DFT results

compound & symmetry & theory & result \\
\hline
Cu2InBS4 & I-4 & r2SCAN & 16 component of the elastic stiffness tensor in Voigt notation -2.4 GPa \\
LiH2PO3 & Pna2_1 & r2SCAN & 11 component of the elastic stiffness tensor in Voigt notation 70.5 GPa; 12 component of the elastic stiffness tensor in Voigt notation 18.2 GPa; 13 component of the elastic stiffness tensor in Voigt notation 18.0 GPa; 22 component of the elastic stiffness tensor in Voigt notation 41.0 GPa; 23 component of the elastic stiffness tensor in Voigt notation 22.3 GPa; 33 component of the elastic stiffness tensor in Voigt notation 50.0 GPa \\
InO(OH) & Pmn2_1 & r2SCAN & 44 component of the elastic stiffness tensor in Voigt notation 101 GPa; 55 component of the elastic stiffness tensor in Voigt notation 54.7 GPa; 66 component of the elastic stiffness tensor in Voigt notation 56.6 GPa \\
Cu2HgSiSe2S2 & C2 & r2SCAN & 46 component of the elastic stiffness tensor in Voigt notation -1.6 GPa \\
CuGa5Te8 & C2 & r²SCAN+rVV10 and r²SCAN & 46 component of the elastic stiffness tensor in Voigt notation 0.0 GPa \\
BaCaMgBi2 & Cmc2_1 & r²SCAN+rVV10 and r²SCAN & 44 component of the elastic stiffness tensor in Voigt notation 16.0 GPa; 55 component of the elastic stiffness tensor in Voigt notation 23.9 GPa; 66 component of the elastic stiffness tensor in Voigt notation 36.0 GPa \\
TlGe3TaO9 & P-6c2 & r2SCAN & 11 component of the elastic stiffness tensor in Voigt notation 120 GPa; 12 component of the elastic stiffness tensor in Voigt notation 30.3 GPa; 13 component of the elastic stiffness tensor in Voigt notation 58.1 GPa; 33 component of the elastic stiffness tensor in Voigt notation 173 GPa; 44 component of the elastic stiffness tensor in Voigt notation 29.0 GPa \\
MgCdSi2As4 & I-4 & r2SCAN & 11 component of the elastic stiffness tensor in Voigt notation 105 GPa; 12 component of the elastic stiffness tensor in Voigt notation 48.3 GPa; 13 component of the elastic stiffness tensor in Voigt notation 54.5 GPa; 33 component of the elastic stiffness tensor in Voigt notation 83.6 GPa; 44 component of the elastic stiffness tensor in Voigt notation 46.8 GPa; 66 component of the elastic stiffness tensor in Voigt notation 40.8 GPa \\
Sr3Ta6Si4O26 & P-62m & r2SCAN & 11 component of the elastic stiffness tensor in Voigt notation 239 GPa; 12 component of the elastic stiffness tensor in Voigt notation 78.7 GPa; 13 component of the elastic stiffness tensor in Voigt notation 5.8 GPa; 33 component of the elastic stiffness tensor in Voigt notation 211 GPa; 44 component of the elastic stiffness tensor in Voigt notation 59.6 GPa \\
wurtz-kesterite Cu2ZnSiS4 & - & r2SCAN & 44 component of the elastic stiffness tensor in Voigt notation 36.6 GPa; 55 component of the elastic stiffness tensor in Voigt notation 34.0 GPa; 66 component of the elastic stiffness tensor in Voigt notation 32.3 GPa; 15 component of the elastic stiffness tensor in Voigt notation 0.1 GPa; 25 component of the elastic stiffness tensor in Voigt notation 0.2 GPa; 35 component of the elastic stiffness tensor in Voigt notation -0.2 GPa \\
SrIrTeO6 & P312 & r²SCAN and HSE06 & 11 component of the elastic stiffness tensor in Voigt notation 225 GPa; 12 component of the elastic stiffness tensor in Voigt notation 121 GPa; 13 component of the elastic stiffness tensor in Voigt notation 57.8 GPa; 33 component of the elastic stiffness tensor in Voigt notation 105 GPa; 44 component of the elastic stiffness tensor in Voigt notation 38.6 GPa; 15 component of the elastic stiffness tensor in Voigt notation -15.5 GPa \\
KZn(CO3)F & P-6c2 & r2SCAN & 11 component of the elastic stiffness tensor in Voigt notation 103 GPa; 12 component of the elastic stiffness tensor in Voigt notation 45.0 GPa; 13 component of the elastic stiffness tensor in Voigt notation 41.6 GPa; 33 component of the elastic stiffness tensor in Voigt notation 97.0 GPa; 44 component of the elastic stiffness tensor in Voigt notation 15.9 GPa \\
ordered Mg0.125Zn0.875O & Cm & r2SCAN & 46 component of the elastic stiffness tensor in Voigt notation -0.2 GPa \\
MgZnSeS & R3m & r2SCAN & 11 component of the elastic stiffness tensor in Voigt notation 103 GPa; 12 component of the elastic stiffness tensor in Voigt notation 46.0 GPa; 13 component of the elastic stiffness tensor in Voigt notation 37.9 GPa; 33 component of the elastic stiffness tensor in Voigt notation 108 GPa; 44 component of the elastic stiffness tensor in Voigt notation 19.4 GPa; 14 component of the elastic stiffness tensor in Voigt notation -9.0 GPa \\
CoMnO4 & Pmc2_1 & r²SCAN+U+rVV10 and HSE06 & 44 component of the elastic stiffness tensor in Voigt notation 11.9 GPa; 55 component of the elastic stiffness tensor in Voigt notation 13.3 GPa; 66 component of the elastic stiffness tensor in Voigt notation 118 GPa \\
B8O & Cm & r2SCAN & 11 component of the elastic stiffness tensor in Voigt notation 487 GPa; 12 component of the elastic stiffness tensor in Voigt notation 74.4 GPa; 13 component of the elastic stiffness tensor in Voigt notation 51.6 GPa; 22 component of the elastic stiffness tensor in Voigt notation 520 GPa; 23 component of the elastic stiffness tensor in Voigt notation 88.0 GPa; 33 component of the elastic stiffness tensor in Voigt notation 515 GPa \\
MnFe3Te4 & Cm & r²SCAN+U and HSE06 & 46 component of the elastic stiffness tensor in Voigt notation 0.0 GPa \\
Zn(NH3)CO3 & Pna2_1 & r²SCAN+rVV10 and r²SCAN & 11 component of the elastic stiffness tensor in Voigt notation 38.6 GPa; 12 component of the elastic stiffness tensor in Voigt notation 18.5 GPa; 13 component of the elastic stiffness tensor in Voigt notation 14.3 GPa; 22 component of the elastic stiffness tensor in Voigt notation 61.0 GPa; 23 component of the elastic stiffness tensor in Voigt notation 28.9 GPa; 33 component of the elastic stiffness tensor in Voigt notation 27.1 GPa \\
monoclinic La2Ti2O7 & - & r2SCAN & 11 component of the elastic stiffness tensor in Voigt notation 312 GPa; 12 component of the elastic stiffness tensor in Voigt notation 144 GPa; 13 component of the elastic stiffness tensor in Voigt notation 113 GPa; 22 component of the elastic stiffness tensor in Voigt notation 236 GPa; 23 component of the elastic stiffness tensor in Voigt notation 71.7 GPa; 33 component of the elastic stiffness tensor in Voigt notation 186 GPa \\
BaSrMgTeO6 & F-43m & r2SCAN & 11 component of the elastic stiffness tensor in Voigt notation 221 GPa; 12 component of the elastic stiffness tensor in Voigt notation 85.4 GPa; 44 component of the elastic stiffness tensor in Voigt notation 101 GPa \\
AgBiCu2F8 & I422 & r²SCAN and HSE06 & 11 component of the elastic stiffness tensor in Voigt notation 99.9 GPa; 12 component of the elastic stiffness tensor in Voigt notation 56.9 GPa; 13 component of the elastic stiffness tensor in Voigt notation 68.6 GPa; 33 component of the elastic stiffness tensor in Voigt notation 150 GPa; 44 component of the elastic stiffness tensor in Voigt notation 14.6 GPa; 66 component of the elastic stiffness tensor in Voigt notation 28.1 GPa \\
Ta2Rh2GaSb & I-42d & r2SCAN & 11 component of the elastic stiffness tensor in Voigt notation 268 GPa; 12 component of the elastic stiffness tensor in Voigt notation 146 GPa; 13 component of the elastic stiffness tensor in Voigt notation 145 GPa; 33 component of the elastic stiffness tensor in Voigt notation 265 GPa; 44 component of the elastic stiffness tensor in Voigt notation 87.3 GPa; 66 component of the elastic stiffness tensor in Voigt notation 88.7 GPa \\
Ca4GeSe5 & I4 & r²SCAN+rVV10 and r²SCAN & 16 component of the elastic stiffness tensor in Voigt notation -13.6 GPa \\
SiO2 & C222_1 & r2SCAN & 44 component of the elastic stiffness tensor in Voigt notation 34.7 GPa; 55 component of the elastic stiffness tensor in Voigt notation 26.1 GPa; 66 component of the elastic stiffness tensor in Voigt notation 15.4 GPa \\